DFT results

Crystal; Symmetry; Functional; Remark; Result
CdIn2Se4; I-42m; r2SCAN+rVV10; -; "dE_g/dP 12.0 meV/GPa; calculated band-gap deformation potential dE_g/d ln V -0.42 eV; calculated logarithmic volume derivative of the minimum direct bandgap -0.42 eV; bulk modulus B 34.9 GPa"
CsNdZnTe3; Cmcm; r2SCAN+rVV10; 4f levels left out; "dE_g/dP -112 meV/GPa; calculated band-gap deformation potential dE_g/d ln V 2.25 eV; calculated logarithmic volume derivative of the minimum direct bandgap 1.07 eV; bulk modulus B 20.1 GPa"
C9H12LiNO3; P-1; r2SCAN+rVV10; -; "dE_g/dP -64.5 meV/GPa; calculated band-gap deformation potential dE_g/d ln V 0.73 eV; calculated logarithmic volume derivative of the minimum direct bandgap 0.81 eV; bulk modulus B 11.4 GPa"
BiN2F3; P21/m; r2SCAN+rVV10; -; "dE_g/dP -271 meV/GPa; calculated band-gap deformation potential dE_g/d ln V 2.52 eV; calculated logarithmic volume derivative of the minimum direct bandgap 2.66 eV; bulk modulus B 9.3 GPa"
KDyS2; R-3m; r2SCAN+rVV10; 4f levels left out; "dE_g/dP -45.4 meV/GPa; calculated band-gap deformation potential dE_g/d ln V 2.27 eV; calculated logarithmic volume derivative of the minimum direct bandgap 2.29 eV; bulk modulus B 50.1 GPa"
C8H8Br2CoN4; I4122; r2SCAN+rVV10; -; "dE_g/dP -21.9 meV/GPa; calculated band-gap deformation potential dE_g/d ln V 0.43 eV; calculated logarithmic volume derivative of the minimum direct bandgap 0.40 eV; logarithmic volume derivative of the magnetic moment -0.01; bulk modulus B 19.6 GPa"
Cs2PbF6; P-3m1; r2SCAN; -; "dE_g/dP 5.3 meV/GPa; calculated band-gap deformation potential dE_g/d ln V -0.13 eV; bulk modulus B 24.1 GPa"
Sr3B2S6; C2/c; r2SCAN; -; "dE_g/dP -37.9 meV/GPa; calculated band-gap deformation potential dE_g/d ln V 1.48 eV; bulk modulus B 39.2 GPa"